First-principles data

Compound, Symmetry, System, Theory, Remark, Result
Si(111) terminated with one H per outermost Si atom, -, "etch step (*Si)3SiH + HF(g) + NH3(g) → (*Si)3SiF + H2(g) + NH3(g) (HF replacing H, with NH3 as the proton's relay), 1.15 nm² cell", r²SCAN+rVV10, this method missed its lab check on barriers, "reaction barrier with respect to the adsorbed reactant 0.67 eV; ETS relative to the separated reactants -0.19 eV; Ea,rev (from the adsorbed products) 1.02 eV"
CuHf2Sb3, P-4m2, r2SCAN structure, LAK + Boltzmann transport with a constant mean free path, the same calculation in r2SCAN missed its lab check; a component's sign depends on the scattering that is assumed; so anisotropic that a polycrystal's value can lie far from the mean, "initial slope dρ_H/dB of the ordinary Hall resistivity for B ∥ a at 295 K (negative if electron-like) -0.780 ×10⁻¹⁰ m³/C; normal Hall coefficient at 295 K in a weak magnetic field parallel to c (negative for n-type conduction) 2.97 ×10⁻¹⁰ m³/C; 295 K ordinary Hall coeff. (low field, avg. over directions, − for electrons, + for holes) 0.470 ×10⁻¹⁰ m³/C"
diamond (Fd-3m) with B on 1.56% of the C sites (2.8×10²¹ cm⁻³), -, "periodic array of neutral dopants, at the undoped r2SCAN lattice, site symmetry -43m", r²SCAN, not checked against measurements, average distance from B to its nearest neighbors 1.580 Å; displacement Δr of B relative to the host lattice site 0.00 Å; average distance from the original host atom to its nearest neighbors before substitution 1.541 Å
single Ge-for-Ti substitution 1.8 Å under the terminating Si plane of C54 TiSi2(111), -, "axes a < b < c, Ge relaxes off the site", rev-vdW-DF2, the clean surface is partly reconstructed, height of Ge relative to the top atomic plane of the clean surface 0.55 Å; deviation of the germanium atom from the regular lattice position 2.30 Å; distance from the germanium atom to its nearest silicon neighbor 2.66 Å; Ge Bader charge 0.10 e; max. host atom displacement 0.33 Å
bare amorphous InGaZnO4, -, "surface O atom (bonded to Ga, and to C of the adsorbate; 0.3 Å below the adsorbate-free surface's top heavy atom) beside reacted CF2 (split into CF (on Ga and O) and F (on Ga and Zn)), coverage 0.86 per nm²", r²SCAN+rVV10, "one small patch, and a learned potential made the glass; other products may be lower", r(O-Ga) 2.03 Å; interatomic distance of the O-C bond (substrate to adsorbate) 1.22 Å
amorphous indium gallium zinc oxide with an atomic ratio of In:Ga:Zn = 1:4:1, -, "O atom (of a hydroxyl; neighbours Ga at 1.92 Å (which has 5 O), Ga at 2.04 Å (5 O), In at 2.55 Å (6 O); H at 0.991 Å; 0.99 Å from the defect) at interstitial H (charge -1; as a hydroxyl; nearest metals Ga at 2.4 Å, Ga at 2.5 Å, In at 2.6 Å, Ga at 2.7 Å and In at 2.9 Å)", r²SCAN ΔSCF, "a learned potential made the glass; metals trap two of the electrons, and in HSE06 such forms are almost never as stable as charge +1; includes a lasting rearrangement of the glass; without the cell's charged background, about 0.2 eV higher per unit of positive charge", O 1s binding energy relative to the average for oxygen in the defect-free film 1.37 eV
bare Cu(111), -, "reaction SiMe2(nBu)(NMe2) → C8H20NSi* + H* (by C-H scission; SiMe2(nBu)(NMe2) = butyl(dimethylamino)dimethylsilane), 1.48 nm² cell, gas at 10 Pa", transition-state theory on r²SCAN+rVV10, this method missed its lab check on sticking probabilities; a lower path may exist; assumes that the H is carried off, "log10(net TOF / s⁻¹) at 150 °C, without competing reactions -0.6; log10(net TOF / s⁻¹) at 250 °C, without competing reactions -0.9; log10(net TOF / s⁻¹) at 350 °C, without competing reactions -1.2; log10(net TOF / s⁻¹) at 450 °C, without competing reactions -1.5"
amorphous In-Ga mixed oxide with a molar In-to-Ga ratio of 1:5, -, "Ga atom (neighbours O at 1.86, 1.89 and 1.94 Å; nearest metal In at 2.99 Å; 2.01 Å from the defect) with the most spin in its sphere at an O vacancy holding one H (charge 0; as H on metal; the missing O was bonded to 1 In and 2 Ga; nearest metals Ga at 1.8 Å, Ga at 2.0 Å, In at 2.1 Å, Ga at 3.6 Å and Ga at 3.6 Å)", LAK on r²SCAN geometries, a learned potential made the glass; it may ionize in a larger cell; this form is never the stable one in HSE06, s-like net spin within the atom's PAW radius 0.202 electrons; on-site p spin magnetisation within the PAW radius 0.123 electrons; local d spin magnetization in the PAW sphere -0.003 electrons
Ir, Fm-3m, "iridium vacancy hopping, self-diffusion", RPBE on r²SCAN geometries, -, diffusion activation energy at the equilibrium vacancy concentration 3.92 eV
α-cristobalite SiO2(101) with 4.9 single silanols per nm², -, "band of the bend of OH bonded to Si (mixed with the Si-O stretch of OH bonded to Si; motion of the slab's own bonds; 2 modes per cell) at the reacting site after the step O-Hf(C5H5)(NMe2)2* → O-HfH(C5H5)(NMe2)* + MeN=CH2 (earlier: HfCp(NMe2)3 binds at O-H and loses NMe2 as HNMe2), 1.6 nm² cell", r²SCAN+rVV10, the product may have lower forms, contribution of the assigned motion to the band 46 %
fcc Ir(111) / C54 TiSi2(001) junction, -, "listed from the bottom up, matched at 3:1 surface cells, strained by up to 0.7%, close-packed rows parallel, with a the shortest axis and c the longest", LAK + Landauer transport, the same calculation in r2SCAN missed its lab check on sharp joins of pure metals; an idealized interface, "RA product 1.50 fΩ m²; average reflection probability R for electrons incident from the lower Ir side 79.7 %; mean electron reflection probability, upper TiSi2 side 32.9 %; ballistic Landauer conductance per unit area 0.3745 ×10¹⁵ S/m²"
wurtzite-structure GaN containing 16.7 at.% zinc and 16.7 at.% titanium relative to total cations, -, "(0001) film at 0% biaxial strain, one quasi-random Ga32Zn8Ti8N48 cell", LDA, not checked against measurements, kt² 2.7 %
polar orthorhombic (Pca21) Hf0.5Zr0.5O2 with Sc on 6.25% of the cation sites and compensating vacancies on 1.56% of the O sites, -, "(001) film at -3% biaxial strain, one quasi-random Hf15Zr15Sc2O63 cell, uniform polarization reversal through the tetragonal structure", r²SCAN+rVV10, -, average anion displacement relative to the cations 0.582 Å; average dynamical charge per anion along the switching path -2.07 e
isolated neutral Si–W diatomic system, -, "lowest electronic state found, relative to the separate atoms", scalar-relativistic ωB97M-V, "not checked against measurements; lacks spin-orbit coupling, which matters here", interaction energy at a separation of 1.5 Å 10.88 eV; interaction energy at a separation of 1.6 Å 5.865 eV; interaction energy at a separation of 1.8 Å 0.299 eV; interaction energy at a separation of 2 Å -2.050 eV; interaction energy at a separation of 2.2 Å -2.679 eV
reaction CF3NO(g) + e⁻ → CF2NO⁻(g) + F(g), -, parent molecule: trifluoronitrosomethane, r²SCAN-D4//ωB97X-D3(BJ), not checked against measurements, thermochemical reaction threshold ΔE(0 K) 2.14 eV
w-AlN, -, Al-site Bi, HSE, -, maximum stable charge state 2 e; lowest value of q among the stable charge states -2 e
a-SiCN:H with 39 at.% H (modeled as Si36N22C28H54), -, "reaction Si-N + HBr → Si-Br + H-N of one molecule with one Si-N bond, at one 1.77 Å bond picked as typical, with the attacked Si bonded to 1 N and 3 C, and the leaving N to 3 Si at angles of 113° and 119° to the bond", transition-state theory on r²SCAN+rVV10, "not checked against measurements; the glass is a bond-switching model; may be several orders of magnitude too high; the highest of 2 saddles; the molecule is no longer intact at the start; rough, as the saddle's unstable mode wasn't resolved; no tunnelling or back reaction", log10 of the first-order rate constant in s⁻¹ at 25 °C for a molecule adjacent to the bond -13.0
substitutional F at a lattice site 2.0 Å below the ferromagnetic Ni(111) surface, -, -, r²SCAN+rVV10 on rescaled rev-vdW-DF2 geometries, the same calculation in rev-vdW-DF2 missed its lab check on pure metals, "E_sub (F from HF(g) − ½ H2(g), Ni to FM bulk Ni) 2.74 eV; E_segr from a like site at 4.0 Å depth to this site (negative if exothermic) -0.32 eV"
cubic diamond (C), -, point defect Li_{C}, DD-RSH-CAM, -, "E_ZPL (electron capture, initial charge 0) 2.97 eV; Franck–Condon shift for electron capture at charge 0 0.17 eV; mean phonon energy ħω for electron capture at q = 0 126 meV; Huang–Rhys factor S (lower bound, electron capture, q = 0) 1.3; classical NMP barrier (e⁻ capture, initial charge state 0) 11.60 eV; emission peak energy for radiative electron capture in charge state 0 2.80 eV"
thermal ALD of Mo on Mo(110) using MoO2I2 and N2H4, -, "doses: 10 Pa for 2 s then 100 Pa for 10 s, with 5 s purges", a mean-field microkinetic model on rev-vdW-DF2 (worse than guessing on published processes), "this model missed its lab check; saturation is unsure, as dense layers rebuild the surface; no growth of Mo, with solid MoN favoured; that may be false, as this functional puts deposition too far uphill; not yet steady", net Mo deposition per ALD cycle at 100 °C 0.00 atoms/nm²; net Mo deposition per ALD cycle at 200 °C 0.0070 atoms/nm²
4H-SiC, P63mc, "point defect K_{C}, on the 2b site with 4 Si neighbours at a mean 1.88 Å", DD-RSH-CAM, -, "shortest K–Si bond length, q = +5 2.56 Å; distance of the K atom from the lattice site, charge +5 0.05 Å; shortest K–Si bond length, q = +4 2.58 Å; distance of the K atom from the lattice site, charge +4 0.03 Å; shortest K–Si bond length, q = +3 2.60 Å; distance of the K atom from the lattice site, charge +3 0.09 Å"
reaction Ru(Me-amd)2(CO)2* → Ru(Me-amd)2(CO)* + CO* on Ru(0001) precovered with 12.6 Si per nm², -, "1.59 nm² cell, Me-amd: N,N'-dimethylacetamidinate", RPBE//rev-vdW-DF2, the layer has a lower arrangement that the search missed; the surface itself rearranges; the layer rearranges into a lower form than its reference; the search may have missed a lower arrangement of the layer; DFT didn't follow the whole path, "Ea,app (from the gas-phase reactant) 2.06 eV"
amorphous In-Ga-Zn oxide (In:Ga:Zn = 4:2:3), -, "O atom (bonded to 3 In; 3.10 Å from the defect) at an O vacancy holding two H (charge 0; as two H on metals; the missing O was bonded to 3 In; nearest metals In at 1.9 Å, In at 2.2 Å, In at 2.3 Å, Zn at 2.9 Å and Zn at 3.2 Å)", r²SCAN, "such values missed their lab check; a learned potential made the glass; the sign means little, as η is near 1", C_Q(¹⁷O) 3.63 MHz; quadrupolar asymmetry 0.90
isolated neutral He–Mg diatomic system, -, "lowest electronic state found, head-on collision, by centre-of-mass energy", scalar-relativistic LDA, not checked against measurements, distance of closest approach at 1 eV 1.750 Å; distance of closest approach at 3 eV 1.339 Å; distance of closest approach at 10 eV 1.014 Å; distance of closest approach at 30 eV 0.762 Å; distance of closest approach at 100 eV 0.4926 Å; distance of closest approach at 300 eV 0.2861 Å